Computed values

r2SCAN+rVV10 predicts that RbI₂Br₄ in No. 70 has an absorption of a small sphere in water (400 to 700 nm) of 4.4 μm²/μm³ and an absorption of a small sphere in water (700 to 1350 nm) of 5.2 μm²/μm³.
r2SCAN gives Mo₇V₃ in No. 12 an absorption of a small sphere in water (400 to 700 nm) of 9.8 μm²/μm³ and an absorption of a small sphere in water (700 to 1350 nm) of 3.7 μm²/μm³.
r2SCAN predicts that GaLa₂Ge₃ in No. 25 has an absorption of a small sphere in water (400 to 700 nm) of 19 μm²/μm³ and an absorption of a small sphere in water (700 to 1350 nm) of 4.4 μm²/μm³.
r2SCAN predicts that Ag₄PtCa₅ in No. 123 has an absorption of a small sphere in water (400 to 700 nm) of 44 μm²/μm³ and an absorption of a small sphere in water (700 to 1350 nm) of 6.8 μm²/μm³.
r2SCAN predicts that Hf3Pd2N in Cmmm has an absorption of a small sphere in water (400 to 700 nm) of 16 μm²/μm³ and an absorption of a small sphere in water (700 to 1350 nm) of 5.7 μm²/μm³.
r2SCAN predicts that Al₃CuRu₂ in No. 65 has an absorption of a small sphere in water (400 to 700 nm) of 18 μm²/μm³ and an absorption of a small sphere in water (700 to 1350 nm) of 5.5 μm²/μm³.
r2SCAN gives Ni2Cu3Zn3 in Pmmm an absorption of a small sphere in water (400 to 700 nm) of 18 μm²/μm³ and an absorption of a small sphere in water (700 to 1350 nm) of 5.6 μm²/μm³.
r2SCAN predicts that Zn₃AgLa in No. 194 has an absorption of a small sphere in water (400 to 700 nm) of 22 μm²/μm³ and an absorption of a small sphere in water (700 to 1350 nm) of 4.3 μm²/μm³.
r2SCAN predicts that Ga₄NiHf in No. 63 has an absorption of a small sphere in water (400 to 700 nm) of 9.5 μm²/μm³ and an absorption of a small sphere in water (700 to 1350 nm) of 3.5 μm²/μm³.
r2SCAN gives GaZn₅Zr₆ in No. 71 an absorption of a small sphere in water (400 to 700 nm) of 13 μm²/μm³ and an absorption of a small sphere in water (700 to 1350 nm) of 4.1 μm²/μm³.
r2SCAN gives Sn₃AuBa in No. 107 an absorption of a small sphere in water (400 to 700 nm) of 13 μm²/μm³ and an absorption of a small sphere in water (700 to 1350 nm) of 4.3 μm²/μm³.
r2SCAN predicts that ZnTi₃O in No. 63 has an absorption of a small sphere in water (400 to 700 nm) of 15 μm²/μm³ and an absorption of a small sphere in water (700 to 1350 nm) of 4.9 μm²/μm³.
r2SCAN gives Al₅ZnCu₆ in No. 71 an absorption of a small sphere in water (400 to 700 nm) of 8.0 μm²/μm³ and an absorption of a small sphere in water (700 to 1350 nm) of 3.4 μm²/μm³.
r2SCAN predicts that Ni₁₂As₅ in No. 87 has an absorption of a small sphere in water (400 to 700 nm) of 20 μm²/μm³ and an absorption of a small sphere in water (700 to 1350 nm) of 5.5 μm²/μm³.
r2SCAN predicts that GaZnMgSc in No. 216 has an absorption of a small sphere in water (400 to 700 nm) of 12 μm²/μm³ and an absorption of a small sphere in water (700 to 1350 nm) of 6.5 μm²/μm³.
r2SCAN predicts that Mg2Ni4Ga3 in Cmce has an absorption of a small sphere in water (400 to 700 nm) of 21 μm²/μm³ and an absorption of a small sphere in water (700 to 1350 nm) of 4.4 μm²/μm³.
r2SCAN gives SnAu₉ in No. 12 an absorption of a small sphere in water (400 to 700 nm) of 24 μm²/μm³ and an absorption of a small sphere in water (700 to 1350 nm) of 2.2 μm²/μm³.
r2SCAN predicts that Rh₂Y₇Se₂ in No. 44 has an absorption of a small sphere in water (400 to 700 nm) of 19 μm²/μm³ and an absorption of a small sphere in water (700 to 1350 nm) of 6.8 μm²/μm³.
r2SCAN predicts that CuRuLa₂N in No. 123 has an absorption of a small sphere in water (400 to 700 nm) of 22 μm²/μm³ and an absorption of a small sphere in water (700 to 1350 nm) of 5.2 μm²/μm³.
r2SCAN gives IrRhVMg in No. 99 an absorption of a small sphere in water (400 to 700 nm) of 11 μm²/μm³ and an absorption of a small sphere in water (700 to 1350 nm) of 4.5 μm²/μm³.
r2SCAN+rVV10 gives Ni₂Ba₃Sb₄ in No. 12 an absorption of a small sphere in water (400 to 700 nm) of 17 μm²/μm³ and an absorption of a small sphere in water (700 to 1350 nm) of 11 μm²/μm³.
r2SCAN predicts that Ga₄Cu₃IrLa₂ in No. 115 has an absorption of a small sphere in water (400 to 700 nm) of 23 μm²/μm³ and an absorption of a small sphere in water (700 to 1350 nm) of 4.9 μm²/μm³.
r2SCAN gives SnGaMg₆ in No. 123 an absorption of a small sphere in water (400 to 700 nm) of 8.0 μm²/μm³ and an absorption of a small sphere in water (700 to 1350 nm) of 3.4 μm²/μm³.
r2SCAN predicts that RuTa₂Hf in No. 71 has an absorption of a small sphere in water (400 to 700 nm) of 9.3 μm²/μm³ and an absorption of a small sphere in water (700 to 1350 nm) of 3.9 μm²/μm³.